Calculated properties

Formula & System & Functional & Remark & Result \\
\hline
bare GaN(10-10) & Cl atom (in Cl3Si; bonded to Si, and to Ga of the surface) of reacted SiCl4 (split into Cl3Si (on Ga and N) and Cl (on Ga)), coverage 1.01 per nm² & r²SCAN+rVV10 & other products may be lower & Cl-Si bond distance 2.15 Å; Cl–Ga(surf) bond length 2.41 Å; height relative to the topmost heavy atom of the surface before adsorption 2.1 Å \\
(001)-oriented anatase TiO₂ after surface hydroxylation (4.7 × 10¹⁴ terminal OH groups/cm²) & Cl atom (in ClH2Si; bonded to Si) of the adsorbed product of the step O-H* + SiH2Cl2 → O-SiH2Cl* + HCl, coverage 0.78 per nm² & r²SCAN+rVV10 & the real surface's full reconstruction is left out; the product may have lower forms & Cl-Si bond distance 2.05 Å; height relative to the topmost heavy atom of the surface before adsorption 2.1 Å \\
clean CoSi₂(111) surface with Si–Co–Si trilayer termination & Cl atom (bonded to Si and Co of the surface) of reacted PCl3 (split into P (on Co and Si), 2 × Cl (on Si) and Cl (on Co and Si)), coverage 0.91 per nm² & r²SCAN+rVV10 & other products may be lower & Cl–Si(surf) bond length 2.15 Å; Cl–Co(surf) bond length 2.41 Å; height relative to the topmost heavy atom of the surface before adsorption 1.7 Å \\